Calculated properties

atomic H adsorbed on Ni/Si-terminated NiSi(111) precovered with 0.6 iPr-dad per nm² (1.54 nm² cell, iPr-dad: 1,4-diisopropyl-1,4-diazabutadiene) was studied in rev-vdW-DF2, where its shortest adsorbate-to-substrate H–Si bond distance equals 1.51 Å.

Si₂H₆ on Si-terminated tetragonal MoSi₂(112) in the presence of preadsorbed oxygen (12.1 × 10¹⁴ atoms/cm²) (supercell area of 1.24 nm²) was studied in rev-vdW-DF2 (remark: the surface itself rearranges; the layer has a lower arrangement that the search missed; may include a further rebuilding of the surface), where its shortest adsorbate-to-substrate H–Si bond distance equals 1.81 Å, its longest silicon-hydrogen bond length in the adsorbate equals 1.55 Å and its r(Si–Si) within the adsorbate equals 2.35 Å.

hydrogen adatom on silicon-precovered rhodium (111) (15.9 × 10¹⁴ Si atoms/cm²) (supercell area of 1.57 nm²) was studied in rev-vdW-DF2, where its shortest adsorbate-to-substrate H–Si bond distance equals 1.49 Å.